First-principles data

Formula & System & Functional & Remark & Result \\
\hline
bare Ir(111) & C atom (in C5H5Mg; bonded to H, 2 C and Mg; one of 5 alike) of reacted MgCp2 (split into C5H5Mg (on Ir) and C5H5 (on Ir)), coverage 0.98 per nm² & r2SCAN ΔSCF on r2SCAN+rVV10 geometries & not checked against measurements; other products may be lower & initial-state part of the C 1s shift (relative to C bonded to H, 2 C and Mg in gaseous MgCp2, after adding the adsorbate-free surface's work function) 1.19 eV \\
CC(O)CHC(O)O adsorbed on Pt(111) & - & optB88-vdW//rev-vdW-DF2 & the same calculation in rev-vdW-DF2 missed its lab check & formation energy referenced to gas-phase CH4, H2O and H2 6.88 eV \\
beta-Ga2O3 & defect pair of an iron substitutional on gallium and a lithium interstitial defect (Fe_{Ga}–Li_{i}), charge +1, spin 5/2, on the Ga site with 6 O at a mean 2.00 Å, about C1 symmetry, nucleus: O with 2 Ga at 1.83 to 1.96 Å and 1 Fe at 1.94 Å, 1.94 Å from the atom with the most spin & DD-PBE0 on HSE06 geometries & - & isotropic ¹⁷O hyperfine constant A_iso -13.7 MHz; anisotropic ¹⁷O hyperfine coupling constant b (A∥ = a + 2b) -2.60 MHz; electric quadrupole interaction constant eQV_zz/h of O-17 4.41 MHz; net spin within the atom's Voronoi cell 0.144 electrons \\
CuAu-type In0.5Ga0.5As & cadmium substitutional on gallium (Cd_{Ga}), q = -1, mostly random alloy modeled by alternating In/Ga (001) layers & r²SCAN & - & mean Bader charge per atom for 4 As atoms lying 2.6 Å from the defect center -0.71 e; mean Bader charge per atom for 8 In atoms lying 4.2 Å from the defect center 0.70 e; mean Bader charge per atom for 4 Ga atoms lying 4.2 Å from the defect center 0.68 e \\
the gas-phase dissociative electron attachment e⁻ + CoCp(PF3) → CoCp⁻ + PF3 & - & PBE0-D3(BJ)//ωB97X-D3(BJ) & not checked against measurements; a structure keeps a stray imaginary mode & E_th (thermochemical, 0 K) 1.09 eV \\
oxygen atom transfer between CuI and N2O to give CuOI and N2 in the gas phase & - & PW6B95-D3(BJ)//ωB97X-D3(BJ) & the same calculation in ωB97M-V missed its lab check on activation energies; a far lower saddle may exist & TS enthalpy at 298 K vs. separated reactants (triplet path, step 1 of 2) 183.4 kJ mol⁻¹ \\
ZnO & defect pair of a silver substitutional on zinc and a tin substitutional on zinc (Ag_{Zn}–Sn_{Zn}), charge +1, atom: Ag with 4 O at 2.19 to 2.53 Å, part of the defect & PBEsol ΔSCF on r2SCAN geometries & such values missed their lab check, which had only other elements & Ag 3d BE shift referenced to the silver-on-zinc defect with charge -1 0.99 eV \\
O vacancy near the o-HfO2(100)/a-SiO2 interface & 5.8 Å from interface 1 on the orthorhombic HfO2 side, site coordinated by 3 Hf & TASK & one site in one model; the same calculation in HSE06 missed its lab check & disproportionation energy U_eff for 2 D^q → D^(q+1) + D^(q−1), q = +1 0.50 eV; disproportionation energy U_eff for 2 D^q → D^(q+1) + D^(q−1), q = 0 1.17 eV; disproportionation energy U_eff for 2 D^q → D^(q+1) + D^(q−1), q = -1 -0.03 eV \\
diffusion of the Co self-interstitial along the coincidence interface of Si-terminated CoSi2(111) with N-terminated WC-type TaN(0001) & matched at 7:12 surface cells, rotated by 10.9°, TaN strained by -2.2% and -2.2% & r²SCAN & this method missed its lab check; an idealized interface; not relaxed in its magnetic state; a lower structure may exist; the clean interface may be only metastable & migration barrier along [-101] 1.66 eV; migration barrier along [1-21] 1.66 eV; lowest-direction migration energy relative to bulk -1.04 eV; migration barrier in the easiest direction minus the bulk's, plus the segregation energy -1.09 eV \\
amorphous phase of In-Ga-Zn-O with 2:1:1 cation stoichiometry & hydroxyl's O at interstitial H (charge +1) & r²SCAN & such values missed their lab check; a learned potential made the glass; some sites aren't minima in HSE06; some sites include a lasting rearrangement of the glass & mean absolute ¹⁷O NQCC (C_Q) for the 3 sites with a first coordination shell of 1 In and 2 Zn 4.48 MHz \\
amorphous Ga-Zn mixed oxide with a molar Ga-to-Zn ratio of 1:2 & Zn atom (with a share of the trapped electrons; neighbours O at 2.03, 2.16 and 2.42 Å; nearest metal Zn at 2.44 Å; 2.08 Å from the defect) at an O vacancy holding one H (charge -1; as H on metal; the missing O was bonded to 1 Ga and 3 Zn; nearest metals Ga at 1.8 Å, Zn at 2.1 Å, Zn at 2.2 Å, Zn at 2.8 Å and Zn at 3.2 Å) & r²SCAN & not checked against measurements; a learned potential made the glass; metals trap two of the electrons, and in HSE06 such forms are almost never as stable as charge +1; without the cell's charged background, about 0.2 eV higher per unit of positive charge; with the core hole its sign may differ & initial-state Zn 1s core-level shift (CLS) from the mean Zn binding energy in the defect-free film 1.16 eV; initial-state ΔBE(Zn 1s) vs. the same atom without the defect 0.87 eV \\
reaction Co(Me-amd)2(g) + 4 HCOOH(g) → Co(s) + 4 HCN(g) + 8 CO(g) + 11 H2(g) & Me-amd: N,N'-dimethylacetamidinate & ωB97M(2) with measured sublimation enthalpies & the same calculation in ωB97M-V missed its lab check & enthalpy change of the reaction at 298 K 10.89 eV \\
fluorinated monoclinic HfO2(-111), with 18.3 F per nm² & recoil ejection of HfF from the surface, kick along the outward normal to the group HfF as a whole, which has 3 Hf-O and 4 Hf-F bonds to the surface and whose Hf lies 1.78 Å below the highest atom, 1.31 nm² cell at 0 K, one trajectory after a recoil of 13.84 eV & r2SCAN molecular dynamics & - & off-normal angle of the HfF3 trajectory as it gets clear of the surface 13 degrees; lateral kinetic energy of HfF3 as it clears the surface 0.15 eV; internal kinetic energy E_kin,int of HfF3 on clearing the surface 0.24 eV; instantaneous kinetic energy of the substrate atoms as the HfF3 breaks clear 2.04 eV; largest slab-atom displacement at the moment the ejected HfF3 comes clear 1.53 Å \\
AlN & defect pair of a calcium substitutional on aluminum and a germanium substitutional on aluminum (Ca_{Al}–Ge_{Al}), charge 0, atom: Ge with 4 N at 1.81 to 1.89 Å, part of the defect & r2SCAN ΔSCF & such values missed their lab check & Ge 2p BE shift referenced to the germanium-on-aluminum defect with charge +1 -0.63 eV; initial-state contribution to the Ge 2p core-level shift relative to substitutional Ge on the Al site in charge state +1 -0.63 eV; Ge 2p XPS shift due to final-state effects (referenced to germanium substituting for aluminum in the +1 charge state) 0.00 eV \\
(001)-oriented polar orthorhombic Hf0.5Zr0.5O2 (space group Pca2_1) between short-circuited (111)-oriented aluminum electrodes & ferroelectric: ordered alloy, 8 cation layers, single domain, electrodes: FCC Al strained to the ferroelectric, interfaces: abrupt, polarization reference: cubic fluorite & r2SCAN+rVV10 & not checked against measurements; the electrode is strained by up to 6.9% & electric field across the film thickness (negative when opposing the polarisation) 1.1 MV/cm \\
GaAs & defect pair of a silicon substitutional on gallium and a vacant arsenic site (Si_{Ga}–Vac_{As}), most stable geometry for each charge state & DD-r2SCAN & the pair may not be bound & relaxation volume (charge state +2, electron reservoir at the VBM) 4.0 Å^3; relaxation volume for q = +2, E_F at the CBM 40.5 Å^3; rate of change of the formation energy with equibiaxial tensile strain in (001), charge +2, Fermi level at the top of the valence band -21 meV/%; lowest slope of formation energy vs. tensile strain among defect orientations, uniaxial stress along [110], charge +2, Fermi level at the valence band maximum -14 meV/%; strain coefficient of the formation energy (tension positive) for uniaxial loading along [110] with free lateral relaxation, most positive over orientations, charge +2, Fermi level at E_V -7 meV/% \\